{"compound": "ordered In₀.₅Ga₀.₅Se", "space_group": "P-3m1", "system": "ultrathin sheet, 1L", "method": "HSE06@PBE", "calculated E_gap [eV]": 2.4}
{"compound": "Hf2N2O", "space_group": "I4/mmm", "system": "(101) surface, 7.4 Å film", "method": "HSE06@PBE", "IP [eV]": 5.8}
{"compound": "ZnTe", "system": "(10-10) film, about 7 Å thick, with Se for the outermost Te", "method": "HSE06", "calculated smallest valence-to-conduction band gap at the same k-point [eV]": 2.868}
{"compound": "Au₂AgSn intermetallic", "space_group": "Cmcm", "system": "(001)-oriented surface, 7.4-Å-thick slab", "method": "optB88-vdW", "remark": "doubtful: it includes the strain energy of another functional's geometry", "surface energy σ [J/m2]": 0.6}
{"compound": "GeSc₂Te₄", "space_group": "I-4m2", "system": "neutral scandium-site vacancy (site 1 of 2), 35-atom simulation cell", "method": "r²SCAN", "average displacement of first-nearest-neighbor atoms away from the defect site [Å]": 0.062, "largest host-atom relaxation distance [Å]": 0.122}
{"compound": "ordered Ga₀.₅Al₀.₅As", "space_group": "Pmn2₁", "system": "zinc on the gallium site, 1 in every 8 substituted", "method": "PBE", "lattice parameter a [Å]": 4.063, "unit cell dimension b [Å]": 8.125, "c [Å]": 5.750, "mean distance between the dopant and its 4 nearest neighbours [Å]": 2.469, "relative change in volume per atom [%]": -0.259}
{"compound": "PbSSeSn", "space_group": "R3m", "system": "neutral interstitial hydrogen atom, 28-atom simulation cell", "method": "AM05", "calculated occupied-unoccupied gap [eV]": 0.000}
{"compound": "ordered Sc₀.₅In₀.₂₅Al₀.₂₅N", "space_group": "Pmm2", "system": "neutral nitrogen-site vacancy (site 1 of 4), supercell size: 32 atoms, reference: pure elements", "method": "r²SCAN", "ΔE_f [eV]": 3.0}
{"compound": "AsCoINi", "space_group": "P3m1", "method": "rev-vdW-DF2", "DOS within ~0.2 eV of E_F [states/eV per atom]": 0.866, "⟨v_F⟩ [10⁵ m/s]": 3.140}
{"compound": "rhombohedral dibismuth triselenide", "space_group": "R-3m", "system": "ultrathin sheet, 1L", "method": "PBEsol+D3", "electron affinity [eV]": 5.0}
{"compound": "ordered In₀.₅Ga₀.₅AlO₃", "space_group": "Cm", "method": "PBE", "average electron effective mass [mₑ]": 0.29}
{"compound": "ordered HgS₀.₆Te₀.₄", "space_group": "R3m", "system": "(11-20)-oriented surface, 8.8-Å-thick slab", "method": "PET-OMat-S (machine-learned potential)", "surface energy σ [J/m2]": 0.0}
{"compound": "Cr₃Ga intermetallic", "space_group": "Pm-3n", "method": "rSCAN", "DOS within ~0.4 eV of E_F [states/eV per atom]": 0.638}
{"compound": "indium metal (In)", "space_group": "R-3m", "system": "(10-11)-oriented surface, 8.6-Å-thick slab", "method": "PW91", "remark": "doubtful: it includes the strain energy of another functional's geometry", "surface energy σ [J/m2]": 0.3, "experiment": "In (I4/mmm): mean surface energy = 0.63 J/m² (generally measured just below the melting point)"}
{"compound": "WMoS2Se2", "space_group": "P-6m2", "system": "neutral S-on-Mo antisite, 24-atom cell", "method": "PBE", "remark": "doubtful: the moment doesn't fit the electron count, so bands are partly filled on this k-mesh", "total magnetic moment per cell [μ_B]": 0.612, "max. atomic spin moment m_s [μ_B]": 0.210}
{"compound": "ordered Hf₀.₇₅Zr₀.₂₅O₂", "space_group": "Amm2", "system": "neutral zirconium on the hafnium site (site 2 of 2), 24-atom simulation cell", "method": "PBE", "average displacement of first-nearest-neighbor atoms away from the defect site [Å]": 0.018, "largest host-atom relaxation distance [Å]": 0.019}